{"compound": "copper indium disulfide", "space_group": "R3m", "method": "DFT (r2SCAN)", "lattice constant a [Å]": 3.918, "c-axis lattice parameter [Å]": 19.16, "theoretical density [g cm⁻³]": 4.740, "average nearest-neighbor distance [Å]": 2.351, "minimum interatomic distance [Å]": 2.303, "experiment": "CuInS2 (roquesite, I-42d): density = 4.8 g/cm³ (calculated from X-ray cell)"}
{"compound": "Co5Rh2Ru3", "space_group": "P3m1", "method": "DFT (r2SCAN)", "lattice constant a [Å]": 2.628, "c-axis lattice parameter [Å]": 20.64}
{"compound": "Na3MgHP2O8", "space_group": "P-1", "method": "hybrid DFT (HSE06)", "lattice constant a [Å]": 5.171, "b [Å]": 5.220, "c-axis lattice parameter [Å]": 6.833}
{"compound": "F8MgNi3", "space_group": "R-3m", "method": "r2SCAN+rVV10", "lattice constant a [Å]": 6.144, "c-axis lattice parameter [Å]": 12.13, "theoretical density [g cm⁻³]": 4.425, "average nearest-neighbor distance [Å]": 2.004, "average layer spacing d_avg [Å]": 4.045}